Within r²SCAN+rVV10, Ca1 Na3 Te7 Y3(11-20) in #160 is found to have a surface energy σ of 0.73 J/m².